Task: estimate the r2SCAN+rVV10 result for Ca5Sb3O in I4/mcm.
Answer: avg. Bader charge (Ca) 1.41 e, avg. Bader charge (Sb) -1.86 e and avg. Bader charge (O) -1.51 e